Computed values

Formula, Symmetry, Theory, Formation energy [eV per atom]
K₂AuF, R3̄m, vdW-DF2, -1.81